PBE0-D3(BJ)/SMD//B3LYP-D4 run on Ti-O bond scission by aqueous OH⁻ in TiF3-OSi(OH)3 (a model cluster for Ti silicate), hydrolytic pathway, 1 M etchant, 3 added explicit waters (remark: this method missed its lab check; includes the metal's uptake of water; the metal may hold too few waters; forms with a further bridge, which can be much lower, were left out) finished: ΔG of the reactant complex vs. separated reactants (25 °C) = -92.3 kJ mol⁻¹, relative Gibbs free energy of the Ti–O cleavage TS at 25 °C (separated reactants = 0) = -68.1 kJ mol⁻¹, Gibbs free energy of the product complex relative to the separated reactants at 25 °C = -85.5 kJ mol⁻¹
r²SCAN-D4/SMD//B3LYP-D4 run on Si–N bond-breaking reaction in the etching of SiCN by aqueous OH⁻ with N(CH3)4⁺, modeled by the Si(CH3)3-NHSiH3 cluster, microsolvated by 3 additional H2O, c(preassociated etchant) = 1 mol/L, associative path (remark: this method missed its lab check) finished: ΔG of the reactant complex vs. separated reactants (25 °C) = 26.7 kJ mol⁻¹, ΔG of TS1 for Si-O bond formation at 25 °C with respect to the separate reactants = 81.8 kJ mol⁻¹, ΔG_IM relative to the sum of the isolated reactants (adduct intermediate, T = 25 °C) = 78.0 kJ mol⁻¹, free-energy change from the separated reactants to the second transition state (Si–N bond scission accompanied by hydrogen transfer) at 25 °C = 85.2 kJ mol⁻¹, Gibbs free energy of the product complex relative to the separated reactants at 25 °C = -23.3 kJ mol⁻¹